Simulation summary

With PET-MAD-S 1.6 (machine-learned potential), we obtain for ordered Na0.75Rb0.25F (Cmmm) a softest optical mode frequency at q = 0 (negative if unstable) of 57.89 1/cm. Calculations on ordered Sc0.25Al0.75N (P3m1) with WC (remark: doubtful: it includes the strain energy of another functional's geometry) yield a formation enthalpy of -1.5 eV atom⁻¹. With B3LYP, we obtain for In3GaSe3S (P3m1) (-3% biaxial strain in the (0001) plane) a calculated band gap of 2.2 eV. Calculations on S5SeSn3 (P3m1) with HSE06@PBE yield a calculated band gap of 1.4 eV. With DFT-PBE, we obtain for GeHfO4 (Cmmm) a directional harmonic mean hole mass ⟨1/m_h*⟩⁻¹ of 1.728 m0, a Hill shear modulus of 110.2 GPa, a Young's modulus E in the Hill approximation of 281.0 GPa, a Poisson's ratio (Voigt–Reuss–Hill average) of 0.275 and a longitudinal sound speed in the polycrystalline material of 6.768 km s⁻¹. With PET-OMat-S (machine-learned potential), we obtain for InGaN2 (P4/mmm) a bulk elastic modulus of 172 GPa. Calculations on Ir3Pt (Cmmm) (uniaxially strained by +2.4% along [100]) with DFT-PBE yield a lattice parameter a of 5.629 Å, a lattice constant b of 7.712 Å, a lattice constant c of 2.753 Å, a crystallographic density D_x of 21.45 g cm⁻³, a mean NN distance of 2.753 Å and a shortest center-to-vertex distance in the Ir coordination polyhedron of 2.753 Å. Calculations on AgW (Pm-3m) with rev-vdW-DF2 yield a volume per atom of 17 A^3/atom.